First-principles data

SrLa3Y2Te6 [#12] / r²SCAN+rVV10 / worst-axis ρ0λ 26.4 ×10⁻¹⁶ Ω m²
CH3NH3InI3 [#6] / r²SCAN+rVV10 / formation enthalpy -0.41 eV/atom